With DFT-r2SCAN, we obtain for orthorhombic La2Al3Si (Pmm2, orthorhombic) a nearest-neighbour Al–Si distance of 2.47 angstrom, a d_NN(Al–Al) of 2.52 angstrom, a nearest-neighbour La–Al distance of 3.31 angstrom and a nearest-neighbour La–Si distance of 3.32 angstrom.